{"formula": "Ni6BSn2 (111) surface", "sg": "Fm-3m", "case": "slab thickness = 17.4 Å", "xc": "PBEsol", "surface energy σ [J/m²]": 1.45}
{"formula": "IrMg3Ca2 (10-10) surface", "sg": "P63/mmc", "case": "slab thickness = 5.1 Å", "xc": "mBEEF", "remark": "doubtful: it includes the strain energy of another functional's geometry", "surface energy σ [J/m²]": 0.70}
{"formula": "AuPt3 (110) surface", "sg": "Pmmm", "case": "slab thickness = 11.4 Å", "xc": "SevenNet-0 (machine-learned potential)", "surface energy σ [J/m²]": 1.25}
{"formula": "Ru4Pt3", "sg": "I4/mmm", "case": "(110) surface, 3.8 Å film", "xc": "HSE06", "remark": "doubtful: it includes the strain energy of another functional's geometry", "surface energy σ [J/m²]": 2.75}